DFT results

According to r²SCAN, Pb2CGe (R3m) (-1.5% uniaxial strain along [0001]) has an average lateral strain of 0.395 %. According to PBEsol, Nb2CrFe3 (P63/mmc, No. 194) (uniaxially strained by +1.2% along [0001]) has an average lateral strain of -0.330 %. According to r²SCAN, Y3PdIn5 (P-62m, No. 189) (uniaxially strained by +0.75% along [1-100]) has an average lateral strain of -0.207 %. At the r²SCAN level, Ti12Cu3Ni (I4/mmm, No. 139) (uniaxially strained by +1% along [110]) shows an average lateral strain of -0.358 %. At the r²SCAN level, SrCaAu2Ga2 (P-3m1) (-3% uniaxial strain along [0001]) shows an average lateral strain of 0.755 %. At the r²SCAN level, Bi2Si3O9 (P63/m, No. 176) (uniaxially strained by +1.2% along [1-100]) shows an average lateral strain of -0.252 %. At the HSE06 level, Sr2MgH6 (P-3m1, No. 164) (uniaxially strained by +1% along [11-20]) shows an average lateral strain of -0.165 %. At the PBEsol level, Cs2NaLi2Br5 (P1) (+1.5% uniaxial strain along [100]) (remark: doubtful: the cell's symmetry or starting geometry may have kept it from a lower structure) shows an average lateral strain of -0.508 %. At the r²SCAN level, MoFeIr2 (P4/mmm, No. 123) (uniaxially strained by -2.4% along [001]) shows an average lateral strain of 0.733 %. At the r²SCAN level, SnGe5SeTe5 (Cm, No. 8) (uniaxially strained by +3% along [001]) (remark: doubtful: the cells may differ in a second way, such as a distortion that only some of them made, so their differences needn't come from the stated change) shows an average lateral strain of -2.567 %. According to r²SCAN, Zr2Si (I4/mcm) (-2.4% uniaxial strain along [110]) has an average lateral strain of 0.581 %. At the PBEsol level, Sc2Ru3Co (R-3m) (+2% uniaxial strain along [0001]) shows an average lateral strain of -0.519 %. According to r²SCAN, Co9B2Ge4 (I-42m, No. 121) (uniaxially strained by +3% along [001]) has an average lateral strain of -0.783 %. At the HSE06 level, NaAlSe2 (I-42d) (+0.8% uniaxial strain along [110]) shows an average lateral strain of -0.413 %. At the PBEsol level, Ti3IrCo2 (P-3m1, No. 164) (uniaxially strained by +2% along [1-100]) shows an average lateral strain of -0.694 %. According to r²SCAN, TiNb3Co7Cu (R3m, No. 160) (uniaxially strained by -3% along [11-20]) has an average lateral strain of 0.897 %.